First-principles data

We ran optB88-vdW//rev-vdW-DF2 on HI* → H* + I* on Co/Si-terminated CoSi2(110) (remark: the same calculation in rev-vdW-DF2 missed its lab check) and found that its activation barrier from the adsorbed reactant is 0.13 eV and its energy of the transition state relative to the gas-phase reactant is -0.43 eV. When the reaction Cu(CH3C(O)CHC(CH2)O)(P(CH3)3)* → Cu(P(CH3)3)* + CH3C(O)CHC(CH2)O* on Al/Cu-terminated θ-CuAl2(101) is calculated with rev-vdW-DF2 (remark: this method missed its lab check; the saddle has no imaginary mode on a rigid slab; DFT didn't follow the whole path; an earlier saddle may be higher), the activation barrier from the adsorbed reactant is 0.44 eV. When the reaction Ru(tmm)(CO)3* → Ru(tmm)(CO)2* + CO* on Al-terminated RuAl(100) precovered with 14.9 Al per nm² (1.61 nm² cell, tmm: trimethylenemethane) is calculated with rev-vdW-DF2 (remark: this method missed its lab check on clean surfaces' barriers; the surface itself rearranges; an adsorbed state may be short-lived; the saddle has no imaginary mode on a rigid slab; the layer is metastable), the activation barrier from the adsorbed reactant is 0.10 eV. When the AlCl3* → AlCl2* + Cl* step on a NiAl(110) slab with Al/Ni termination and 1.2 iPr-dad per nm² already adsorbed (1.64 nm² cell, iPr-dad: 1,4-diisopropyl-1,4-diazabutadiene) is calculated with rev-vdW-DF2 (remark: this method missed its lab check on clean surfaces' barriers), the activation barrier from the adsorbed reactant is 0.32 eV and the energy of the transition state relative to the gas-phase reactant is -1.76 eV. When the reaction HCOOH* → HCO* + OH* on Ir(211) precovered with 1.8 CH2CHCH2 per nm² (1.09 nm² cell) is calculated with optB88-vdW//rev-vdW-DF2 (remark: the same calculation in rev-vdW-DF2 missed its lab check on clean surfaces' barriers), the activation barrier from the adsorbed reactant is 0.46 eV, the reverse activation barrier from the separately adsorbed products is 1.22 eV and the energy of the transition state less that on the clean surface, both relative to the gas is 0.01 eV. We ran RPBE//rev-vdW-DF2 on Ru(acac)2(CO)2* → Ru(acac)(CO)2* + acac* on Ru(0001)/O (7.5 O per nm²) (1.59 nm² cell, acac: acetylacetonate) (remark: only an estimate, as no saddle converged; the reactant is unbound in this method, so this means little) and found that its activation barrier from the adsorbed reactant is 0.75 eV. We ran rev-vdW-DF2 on the Rh(111) surface step (CH3)3CNH2(a) → CH3C(CH2)(CH3)NH2(a) + H(a) (1.9 MeCp/nm² preadsorbed) (in-plane cell area 1.57 nm²) (remark: this method missed its lab check on clean surfaces' barriers) and found that its activation barrier from the adsorbed reactant is 0.83 eV. When the reaction SiH2I2* → SiHI2* + H* on Si-terminated tetragonal MoSi2(112) precovered with 4.0 N(CH3)2 per nm² (1.24 nm² cell) is calculated with rev-vdW-DF2 (remark: this method missed its lab check on clean surfaces' barriers), the activation barrier from the adsorbed reactant is 0.93 eV and the energy of the transition state relative to the gas-phase reactant is 0.52 eV. When the Hf(CH3O)(CH3)* fragmentation step giving Hf(CH3O)* + CH3* on a HfN(100) slab with an Hf/N mixed termination is calculated with RPBE//rev-vdW-DF2, the activation barrier from the adsorbed reactant is 1.50 eV. We ran optB88-vdW//rev-vdW-DF2 on the reaction TiCl* → Ti* + Cl* on Al-terminated Al3Ti(110) precovered with 10.7 C per nm² (1.4 nm² cell) (remark: the same calculation in rev-vdW-DF2 missed its lab check on clean surfaces' barriers; the surface itself rearranges; an adsorbed state may be short-lived; the layer has a lower arrangement that the search missed; may include a further rebuilding of the surface) and found that its activation barrier from the adsorbed reactant is 0.26 eV. We ran r²SCAN+rVV10//rev-vdW-DF2 on the reaction cyclo[C(CH3)CH2CH2CHCH]* → MeCpH* + H* on Si-terminated HfSi(210) (axes b < c < a) (MeCpH: 1-methylcyclopentadiene) (remark: the same calculation in rev-vdW-DF2 missed its lab check) and found that its activation barrier from the adsorbed reactant is 0.63 eV. We ran RPBE//rev-vdW-DF2 on O loss from WOF4* to give WF4* and O* on the Si-terminated (112) facet of tetragonal-phase WSi2 already carrying 18.5 W adatoms per nm² (in-plane cell area 1.24 nm²) (remark: an adsorbed state may be short-lived; it may split as it lands; the barrier may be too high, as the path starts above the reactants' lowest state; the surface itself rearranges; the layer is metastable; further bonds break past the saddle) and found that its activation barrier from the adsorbed reactant is 1.04 eV. When the decomposition of Co(CH2CHCH2)(CO)3* to Co(CH2CHCH2)(CO)2* + CO* on H-covered Co/Si-terminated CoSi(100) at 15.4 H/nm² (in-plane cell area 1.56 nm²) is calculated with r²SCAN+rVV10//rev-vdW-DF2 (remark: the same calculation in rev-vdW-DF2 missed its lab check on clean surfaces' barriers; an adsorbed state may be short-lived; the slab's lower magnetic state isn't used), the activation barrier from the adsorbed reactant is 0.49 eV. When Zr(CH3)Br3* → ZrBr3* + CH3* on D0₂₃ ZrAl3(110) (Al-terminated) is calculated with RPBE//rev-vdW-DF2 (remark: the saddle has no imaginary mode on a rigid slab), the activation barrier from the adsorbed reactant is 0.49 eV. When cleavage of SiH3Cl* into SiH3* and Cl* on NiSi(111) with Ni/Si termination and 1.9 preadsorbed Cp per nm² (in-plane cell area 1.54 nm²) is calculated with optB88-vdW//rev-vdW-DF2 (remark: the same calculation in rev-vdW-DF2 missed its lab check on clean surfaces' barriers; an adsorbed state may be short-lived), the activation barrier from the adsorbed reactant is 0.18 eV. We ran r²SCAN+rVV10//rev-vdW-DF2 on the step in which adsorbed cyclo[CH2CH2CH2CH2CH] gives up H to the Si/Ti-terminated TiSi2(131) surface of the C54 phase (axes a < b < c), leaving cyclo[CH2CH2CH2CHCH]* (remark: the same calculation in rev-vdW-DF2 missed its lab check) and found that its activation barrier from the adsorbed reactant is 0.80 eV. We ran optB88-vdW//rev-vdW-DF2 on MoOF4* dissociation to MoOF3* + F* on H/Mo(110) with 10.7 H atoms/nm² (in-plane cell area 1.12 nm²) (remark: the same calculation in rev-vdW-DF2 missed its lab check on clean surfaces' barriers; the saddle is mainly another motion than the bond's breaking) and found that its activation barrier from the adsorbed reactant is 0.38 eV, its energy of the transition state relative to the gas-phase reactant is -2.63 eV and its energy of the transition state less that on the clean surface, both relative to the gas is 0.90 eV. We ran rev-vdW-DF2 on HI* → H* + I* on Si/Ti-terminated Ti5Si3(0001) (remark: this method missed its lab check; the program warned about an electronic state; the saddle is mainly another motion than the bond's breaking) and found that its activation barrier from the adsorbed reactant is 0.05 eV and its energy of the transition state relative to the gas-phase reactant is -0.82 eV. We ran r²SCAN+rVV10//rev-vdW-DF2 on the reaction Al(CH3CH(CH2)CH3)(iPr-amd)* → Al(CH3CH(CH2)CH3)* + iPr-amd* on Al-terminated Ni2Al3(10-11) (iPr-amd: N,N'-diisopropylacetamidinate) (remark: the same calculation in rev-vdW-DF2 missed its lab check) and found that its activation barrier from the adsorbed reactant is 1.29 eV. We ran optB88-vdW//rev-vdW-DF2 on the reaction Ti(CH3CH(CH3)O)2N* → Ti(CH3CH(CH3)O)N* + CH3CH(CH3)O* on N/Ti-terminated TiN(100) (remark: the same calculation in rev-vdW-DF2 missed its lab check) and found that its activation barrier from the adsorbed reactant is 1.75 eV. We ran RPBE//rev-vdW-DF2 on the reaction Al(hfac)* → Al* + hfac* on Al/Cu-terminated η2-CuAl(001) (axes b < c < a) (hfac: hexafluoroacetylacetonate) (remark: the barrier may be too low, as DFT didn't follow the whole path) and found that its activation barrier from the adsorbed reactant is 1.41 eV. When the reaction Si3H8* → SiH3SiH2* + SiH3* on Si-terminated NbSi2(10-12) whose surface already holds 7.8 CH3O per nm² (in-plane cell area 1.53 nm²) is calculated with RPBE//rev-vdW-DF2 (remark: the surface itself rearranges; an adsorbed state may be short-lived; it may split as it lands; only an estimate, as no saddle converged; the reactant is unbound in this method, so this means little), the activation barrier from the adsorbed reactant is 2.75 eV. When the reaction Ni(tmeda)Cl* → Ni(tmeda)* + Cl* on Si-terminated NiSi2(111) (tmeda: tetramethylethylenediamine) is calculated with rev-vdW-DF2 (remark: this method missed its lab check), the activation barrier from the adsorbed reactant is 0.26 eV. We ran rev-vdW-DF2 on cyclo[C(CHO)CHCHCHCH]_ads → cyclo[C(CO)CHCHCHCH]_ads + H_ads at the platinum (111) surface (remark: this method missed its lab check) and found that its activation barrier from the adsorbed reactant is 0.53 eV.